DFT results

Within optB86b-vdW, Zr3Te2 (space group I4/mmm, tetragonal) is found to have a theoretical density of 7.01 g/cm³, an energy above the lowest-energy combination of other phases of 54 meV per atom and a density of states at the Fermi energy of 0.56 per eV per atom. Within DFT-r2SCAN, Au3Sb (space group Pmmn, orthorhombic) is found to have a theoretical density of 14.02 g/cm³, an energy above the lowest-energy combination of other phases of 82 meV per atom, an E_coh of 3.11 eV atom⁻¹ and a density of states at the Fermi energy of 0.33 per eV per atom.